Simulation summary

formula; system; method; remark; E_seg relative to the most stable bulk Rh site (negative = bound) [eV]
magnesium impurity diffusion along the Σ7 [-111](321) STGB of FCC rhodium; -; DFT-PBEsol; the same calculation in r2SCAN missed its lab check; -0.21
nitrogen diffusion along the CSL heterointerface of Rh(111) and Ta-terminated TaN(0001) in the WC structure; coincidence-site match of 16:13 surface cells, θ = 13.9°, TaN strain 1.5%, 1.5%; DFT (r2SCAN); "this method missed its lab check; an idealized interface"; -2.34